Q: What does r2SCAN give for hydrogen in an interstitial position in CsCl-type RuSi [Pm-3m]?
A: The single-atom hydrogen binding energy in the host is -1.95 eV, the relaxation volume Ω_rel of an interstitial hydrogen atom is 3.9 Å^3 and the change in total magnetization of the cell upon insertion of one H atom is 0.00 Bohr magnetons.

Task: estimate the r2SCAN result for tetragonal WGe2 [I4/mmm].
Answer: average volume per atom 15.1 Å³/atom

Q: What does r2SCAN+rVV10 give for cubic TcIn26P26Se [F-43m]?
A: The crystal density is 4.81 g/cm3, the decomposition energy ΔE_d (compound minus competing phases) is 51 meV atom⁻¹, the cohesive energy is 3.48 eV/atom and the density of states at the Fermi level is 0.07 per eV per atom.

Task: estimate the r2SCANh result for Zn20Al19As18P3S20 [Cm].
Answer: theoretical band gap 1.67 eV

Q: What does r2SCAN+rVV10 give for a (101) slab of tetragonal In4Sb3Se [I-42m]?
A: The specific surface energy is 0.39 J m-2.

Task: estimate the r2SCAN result for CsMo3As3 [P63/m] (remark: the magnetic order is undecided).
Answer: magnetic moment per atom 0.08 Bohr magnetons per atom

Q: What does r2SCAN give for a (10-14) slab of rhombohedral Al3ReO6 [R-3]?
A: The specific surface energy is 1.76 J m-2.

Q: What does HSE06, as a correction to r2SCAN+rVV10 give for a (100) slab of orthorhombic YRhO3 [Pnma] (remark: about 1.1 eV less on a face of like energy)?
A: The ionisation energy calculated with HSE06 is 5.67 eV and the depth of the HSE06 conduction band edge below the vacuum level at the most stable surface is 3.04 eV.

Q: What does r2SCAN+U+rVV10 give for trigonal NiReSbO7 [P-3]?
A: The B_0 is 62 GPa.

Task: estimate the r2SCAN+U+rVV10 result for tetragonal SrCaCuO2I2 [I4mm].
Answer: B_0 38 GPa

Q: What does r2SCAN give for a neutral iron vacancy defect in tetragonal FeRhAl2 [I4/mmm] (at the Fe-rich extreme)?
A: The E_f is 0.42 eV.

Q: What does r2SCANh give for Ga2Ge2O7 [C2/m]?
A: The magnetic moment per atom is 0.00 Bohr magnetons per atom.